DFT results

| formula | space group | system | theory | result |
|---|---|---|---|---|
| RuNiGe2 | No. 123 | lattice parameters set to RuNiSi2 values | AM05 | density of states within about 0.2 eV of the Fermi level 0.400 states/eV per atom; mean Fermi velocity 4.886 10⁵ m/s |
| HfTiNb2O8 | C222 | - | DFT (PBEsol) | formation energy -2.91 eV/atom |